First-principles data

Formula	Case	Functional	Remark	Result
O vacancy holding one H in amorphous In-Sn oxide (In:Sn = 9:1)	8 sampled sites that can trap electrons, Fermi level at the conduction band minimum	HSE06 (relaxed in HSE06)	a learned potential made the glass; not checked against measurements	fraction of sites with thermodynamically stable charge state +1 100 %
amorphous Si52N56H16 (a model of Si-rich SiN:H at 13 at.% H concentration)	reaction Si-N + HCl → Si-Cl + H-N of one molecule with one Si-N bond, at one 1.73 Å bond picked as typical, with the attacked Si bonded to 1 H, 2 N and 1 Si, and the leaving N to 3 Si at angles of 108° and 127° to the bond	r2SCAN+rVV10	not checked against measurements; the glass is a bond-switching model	initial-state energy (molecule next to the bond) referenced to the free gas and the bare glass -0.46 eV